Simulation summary

Ti₂VCN₂ (space group Imm2, no. 44) / PBE / density of states within about 0.2 eV of the Fermi energy: 0.455 states/eV per atom
RuTi (space group Pm3̄m, no. 221), cell parameters taken from RuAl / LDA+SOC / density of states within about 0.2 eV of the Fermi energy: 0.258 states/eV per atom / average vF: 7.778 10⁵ m/s
Fe₅Co₂Ni₃ (space group P2/m, no. 10), uniaxial [010] strain of +2% / PBE / density of states within about 0.2 eV of the Fermi energy: 0.943 states/eV per atom / spin polarization P close to the Fermi level: -50.20 % / highest spin moment of any atom: 2.597 μB
Ba₂FeNbO₆ (space group Pmm2, no. 25) / PBE / density of states within about 0.2 eV of the Fermi energy: 0.234 states/eV per atom / spin polarization P close to the Fermi level: -55.38 % / highest spin moment of any atom: 3.575 μB